DFT results

When a Si dangling bond back-bonded to three O atoms near the interface of SiO2 on Si0.75Ge0.25(110) strained to Si (4.3 Å into the amorphous SiO2 from interface 2, total charge 0, reaction: Si-F + H2O → Si-OH + HF) is calculated with HISS (remark: one path at one site in one model; not checked against measurements), the relative energy of the initial configuration (zero: neutral passivated defect alone + gaseous H2O) is 0.32 eV, the ΔE_TS relative to a lone neutral passivated DB and H2O gas is 1.71 eV and the FS energy vs. lone neutral passivated center and H2O(g) is 0.87 eV.
When a Si dangling bond (backed by two O and one Si) near the interface of SiO2 on Si(001) (model 2) (0.9 Å into the amorphous SiO2 from interface 1, total charge 0, reaction: Si-Cl + H2O → Si-OH + HCl) is calculated with RPBE (remark: one path at one site in one model; not checked against measurements), the relative energy of the initial configuration (zero: neutral passivated defect alone + gaseous H2O) is 0.28 eV, the ΔE_TS relative to a lone neutral passivated DB and H2O gas is 1.84 eV and the FS energy vs. lone neutral passivated center and H2O(g) is 0.14 eV.